Computed values

crystal & system & method & remark & result \\
\hline
bilayer of GaSe-type GaInSe2 (Se-Ga-In-Se from the bottom) midway between AbbA BccB and AbbA CaaC stacking & stacking order: bottom → top, anions: uppercase & rev-vdW-DF2 & not checked against measurements & electrostatic potential of the top vacuum region relative to the bottom one -364.5 mV \\
cross-layer V_Se–Te_Se complex in freestanding single-layer 2H-WSe$_2$ & - & rev-vdW-DF2 & a lower bound, as the guest's own compounds aren't counted; not checked against measurements & formation energy of the neutral defect (W-rich, Te from solid Te) 2.09 eV; formation energy of the neutral defect (Se-rich, Te from solid Te) 3.57 eV \\
freestanding (110)-oriented film of rocksalt AlN (Fm-3m, 10 cation layers thick) & 2×2 supercell, 5 H$_2$O adsorbed on each surface per 46 Å² cell & r2SCAN on r2SCAN+rVV10 geometries & the same calculation in r2SCAN+rVV10 missed its lab check & surface energy per unit area (mean of both faces, relative to the crystal and free H2O at 0 K) -2.8 J/m²; ΔE$_{ads}$ per H$_2$O vs. the bare slab (exothermic if negative) -3.625 eV \\
Si(110), with one H on each top Si atom & etch step (*Si)SiF3 → *SiF + SiF2(g) (SiF2 leaving; once the site has reacted with 2 HF), 1.25 nm² cell & transition-state theory on HSE06-D3(BJ)//r2SCAN+rVV10 with a ωB97M-V cluster correction & r2SCAN+rVV10 missed its lab check on barriers; a lower path may exist & log10(k/s⁻¹) for barrier crossing at 25 °C -14.8; log10(k/s⁻¹) for barrier crossing at 250 °C -2.6; log10(k/s⁻¹) for barrier crossing at 600 °C 3.9 \\